formula, case, theory, remark, result
"Si(100)-(2×1), with one Cl on each dimer atom", "PCl3 adsorbed, 1.18 nm² cell, gas at 10 Pa", transition-state theory on optB88-vdW//r2SCAN+rVV10, not checked against measurements, "log10 of the equilibrium fractional coverage of the molecular (non-dissociated) precursor state at 250 °C, ignoring its reactions -8.8"
"SiBCN (amorphous, 8 at% H, model formula Si₂₈B₂₄N₅₄C₈H₁₀)", "reaction B-N + HF → B-F + H-N of one molecule with one B-N bond, lowest of all such bonds tested", PBE0-D3(BJ) on r2SCAN+rVV10 geometries, the same calculation in r2SCAN+rVV10 missed its lab check on reaction energies; the glass is a bond-switching model; this glass's gap and easiest reactions may be those of defects; the attacked bond doesn't fully break, "ΔE_rxn (vs. free molecule + empty glass, negative = favourable) -2.69 eV"